Computed values

α-cristobalite SiO2(101) surface with 4.9 single silanol groups per nm², C atom (in a molecule with no bond to the surface; bonded to 3 H and C; one of 3 alike) of intact adsorbed NEt3, coverage 0.61 per nm²; HSE06 ΔSCF on r2SCAN+rVV10 geometries (remark: not checked against measurements); core-level C 1s binding-energy shift (relative to C bonded to 3 H and C in gaseous NEt3) 0.03 eV